Simulation summary

crystal & space group & case & method & remark & formation energy [eV per atom] \\
\hline
TiMnIrZn & F$\bar{4}$3m & - & r2SCAN+rVV10 & - & -0.53 \\
InRhBr$_6$ & C2 & - & r2SCAN+D3(BJ) & - & -1.00 \\
BaNi$_3$ & R$\bar{3}$m & - & r2SCAN+rVV10 & - & 0.04 \\
Mo2RhNi & I4/mmm & - & MACE-MPA-0 (machine-learned potential) & - & -0.09 \\
CoPtNi$_2$ & I4/mmm & - & PBEsol & - & -0.05 \\
CaLa$_2$ZrO$_6$ & P2$_1$/c & - & MACE-MPA-0 (machine-learned potential) & - & -3.52 \\
HfTiSSe$_3$ & C2/m & sheet, 1 monolayer & rVV10 & - & -1.16 \\
KV$_2$Cl$_6$ & P$\bar{3}$1m & - & MS-PBEl & doubtful: it includes the strain energy of another functional's geometry & -1.56 \\
Ca$_3$Au$_4$Ge$_2$ & C2/m & - & r2SCAN+SOC & doubtful: it includes the strain energy of another functional's geometry & -0.76 \\
Sc$_2$Cu$_2$Bi & P4/mbm & - & PBEsol & - & -0.38 \\
Pb2HgSnTeSe3 & Pm & - & PBEsol & - & -0.36 \\
TiRh$_2$Al & I4/mmm & - & r2SCAN & - & -1.08 \\
Sr$_3$Ga$_2$As$_4$ & C2/c & - & PET-OMAD-S+D3(BJ) (machine-learned potential) & - & -0.89 \\
As$_2$Te$_2$S & C2/m & - & r2SCAN+D4 & doubtful: it includes the strain energy of another functional's geometry & 0.00 \\
Ni$_5$As & C2/m & - & LDA & doubtful: it includes the strain energy of another functional's geometry & -0.15 \\
InGa$_4$P$_4$As & Cm & - & r2SCAN & - & -0.47 \\
Ti$_3$CoPd$_2$ & P4/mmm & - & SOGGA & doubtful: it includes the strain energy of another functional's geometry & -0.49 \\
CaLaYAg & P4mm & - & optB88-vdW & doubtful: it includes the strain energy of another functional's geometry & -0.16 \\
InSnSe$_3$ & P$\bar{1}$ & - & PBEsol & - & -0.39 \\
Ta$_3$Ag$_2$ & I4/mmm & - & r2SCAN & - & 0.15 \\
NiSbTe & P2$_1$3 & - & r2SCAN+rVV10 & - & -0.22 \\
Sb$_4$In$_2$Se$_3$S$_5$Cl$_2$ & P1 & - & PBEsol & - & -0.47 \\
ScAlGe & P4/nmm & - & PET-MAD-S 1.6 (machine-learned potential) & - & -0.56 \\
Nb$_3$WS$_8$ & R$\bar{3}$m & - & rev-vdW-DF2 & - & -1.05 \\